SrY$_{3}$Co [Pm$\bar{3}$m]; DFT (r2SCAN); real relative permittivity (n² − k²) at 633 nm -4.0; imaginary part of the dielectric function at 633 nm 18
SrHg$_{2}$In$_{2}$ [I4/mmm]; DFT (r2SCAN); real relative permittivity (n² − k²) at 633 nm -6.3; imaginary part of the dielectric function at 633 nm 20
LiNi$_{2}$Sn [Fm$\bar{3}$m]; DFT (r2SCAN); real relative permittivity (n² − k²) at 633 nm -4.6; imaginary part of the dielectric function at 633 nm 11
CaAg$_{8}$In$_{4}$ [I4/mmm]; DFT (r2SCAN); real relative permittivity (n² − k²) at 633 nm -20; imaginary part of the dielectric function at 633 nm 15
CuAu$_{4}$Zn$_{3}$ [I4/mmm]; DFT (r2SCAN); real relative permittivity (n² − k²) at 633 nm -14; imaginary part of the dielectric function at 633 nm 4.2
Ni2GeP [Pbcm]; DFT (r2SCAN); real relative permittivity (n² − k²) at 633 nm -7.0; imaginary part of the dielectric function at 633 nm 16
Zr$_{4}$In$_{2}$CP [P$\bar{3}$m1]; DFT (r2SCAN); real relative permittivity (n² − k²) at 633 nm 3.0; imaginary part of the dielectric function at 633 nm 19
HfNb$_{2}$AlC$_{2}$ [P6$_{3}$/mmc]; DFT (r2SCAN); real relative permittivity (n² − k²) at 633 nm 4.6; imaginary part of the dielectric function at 633 nm 20
La$_{4}$Ir$_{2}$Sn$_{3}$Ge$_{2}$ [C2/m]; DFT (r2SCAN); real relative permittivity (n² − k²) at 633 nm 4.0; imaginary part of the dielectric function at 633 nm 19
FrPdPo [C2/m]; r2SCAN+rVV10; real relative permittivity (n² − k²) at 633 nm 4.7; imaginary part of the dielectric function at 633 nm 1.9
BaCa$_{2}$Ge$_{2}$ [P2$_{1}$/m]; DFT (r2SCAN); real relative permittivity (n² − k²) at 633 nm 14; imaginary part of the dielectric function at 633 nm 14
Ag7In2Ga2 [C2/m]; DFT (r2SCAN); real relative permittivity (n² − k²) at 633 nm -23; imaginary part of the dielectric function at 633 nm 22